DFT results

* MgCdI4 in C2/m: DFT-LDA (remark: doubtful) direction-averaged hole mass mh (harmonic mean) 0.781 m0